Simulation summary

Formula; Space group; System; Theory; Remark; Result
Al4Ga2Te3Se3; -; atomically thin sheet; HSEsol; -; calculated band gap 2.37 eV
CdHgTe2; P3m1; (11-20) surface, 11.7 Å film; PBE+rVV10L; -; electron affinity 4.35 eV
Ge3Si3N8; C2, monoclinic; neutral antisite Ge on the Si sublattice (site 2 of 2), 28-atom supercell, elemental reference states; DFT (PBE); doubtful: it includes the strain energy of another functional's geometry; defect formation energy 2.60 eV
SiMoN2H4; Amm2; sheet, 2 layers; rev-vdW-DF2; -; ionization potential 6.48 eV
ZrSSe; P1, triclinic; In replacing Zr (next to 3 S and 3 Se), 1 out of 12; r²SCAN+rVV10; doubtful: it includes the strain energy of another functional's geometry; substitution energy 4.37 eV
B2 TiRu; Pm-3m; neutral Ti vacancy, 32-atom cell, Ru-rich; SevenNet-l3i5 (machine-learned potential); -; defect formation energy 1.65 eV
Al4Ga2PAs2Sb3; Pm; -; DFT (PBE); -; "mean distance from Ga to its 4 nearest neighbours 2.570 Å; mean distance from Al to its 4 nearest neighbours 2.580 Å"
rutile TiO2; P42/mnm, tetragonal; (100) surface, film 9.3 angstroms in thickness; DFT (PBE); -; "mean distance to the nearest neighbour 1.853 Å; distance between the film's outermost nuclei 8.910 Å; shortest distance between two atoms 1.834 Å"